DFT results

HSE06 gives RbSeO4F (P-1) a computed band-gap energy of 5.3 eV.

LDA predicts that hexagonal close-packed Ni has a density of electronic states g(E) within roughly 0.2 eV on either side of the Fermi level of 2.002 states/eV per atom, an average electron speed at the Fermi level of 2.127 10⁵ m/s, a spin polarization near E_F of -82.07 % and a maximum atom-resolved spin moment of 0.620 μ_B. Measurements on Ni (fcc, Fm-3m) find an ordered moment of 0.6 μB (for Ni, 0 K, neutron diffraction).

AM05 gives La3SnN2 (I4/mmm) (constrained to the La3SnO2 lattice) a density of electronic states g(E) within roughly 0.2 eV on either side of the Fermi level of 0.587 states/eV per atom.

PBEsol predicts that Hf3Fe2Cu (P4/mmm) has a density of electronic states g(E) within roughly 0.2 eV on either side of the Fermi level of 0.586 states/eV per atom.

PET-OMat-S (machine-learned potential) predicts that ZrAu3S4 (P-43m) has a G_Hill of 16.61 GPa, a polycrystalline Young's modulus (Hill) of 42.62 GPa, a c11 of 65.55 GPa, a c12 of 16.37 GPa, a c44 of 12.71 GPa and a Poisson's ratio (Hill) of 0.283.

HSE06+D3(BJ) gives C5H5Br2N (Pca21) (pressure: 4.5 GPa) a computed minimum vertical band gap of 3.137 eV.

HSE06 gives CsRbBr2Cl4 (R-3m) a ΔE_f of -1.1 eV/atom.

MACE-MPA-0 (machine-learned potential) gives Hf5Mn4Cu (P4/mmm) (-1.2% uniaxial strain along [110]) a V/N of 16 Å³ per atom.

Stillinger-Weber (force field) gives Hg4SSeTe2 (P1) a V/N of 30 Å³ per atom.

r2SCAN gives Cd2Sn5S7 (R3m) a ΔE_f of -0.4 eV/atom.

r2SCAN predicts that TiNb2Ga3 (Cmmm) (constrained to the TiV2Ga3 lattice) has a density of electronic states g(E) within roughly 0.2 eV on either side of the Fermi level of 0.331 states/eV per atom, a G_Hill of 84.62 GPa, a polycrystalline Young's modulus (Hill) of 226.8 GPa, a Poisson's ratio (Hill) of 0.340, a longitudinal acoustic velocity (polycrystalline average) of 6.370 km s⁻¹ and a transverse wave speed c_T in a polycrystalline solid of 3.137 km s⁻¹.

HSE06 predicts that In3AlSb4 (Pc) has a V/N of 33 Å³ per atom.